{"formula": "alpha-quartz O₂Si", "sg": "P3₂21", "case": "nearest-neighbor N_O–Ge_Si pair, charge -1", "xc": "r²SCAN", "Bader charge of one O atom 3.8 Å from the defect center [e]": -1.63}
{"formula": "amorphous InGaZnO4 of low density (4.75 g/cm³)", "case": "In atom (bonded to 5 O; 2.36 Å from the defect) at an O vacancy holding one H (charge +1; as H on metal; the missing O was bonded to 2 In and 1 Ga; nearest metals Ga at 1.8 Å, In at 2.3 Å, In at 2.4 Å, Ga at 3.3 Å and Zn at 3.4 Å)", "xc": "r²SCAN", "remark": "not checked against measurements; a learned potential made the glass; without the cell's charged background, about 0.2 eV higher per unit of positive charge; with the core hole its sign may differ", "initial-state contribution to the In 1s binding energy shift from the average over In atoms in the defect-free film [eV]": 0.89, "In 1s BE shift (initial state only, same atom, defective minus pristine) [eV]": 0.54}
{"formula": "monoclinic HfO₂", "sg": "P2₁/c", "case": "C_O defect, on the O site with 3 Hf neighbours at a mean 2.08 Å, net spin 1 μB at charge +3 and 0 μB at charge +2", "xc": "r²SCAN", "remark": "it has rearranged away from the named sites; one charge is never the lowest (negative U); the spin is unsure; such energies were too low in their lab check", "photon energy of vertical emission on electron capture at charge +3, if radiative [eV]": 1.30, "Franck-Condon photoionization energy for electron release from charge +2 [eV]": 3.48}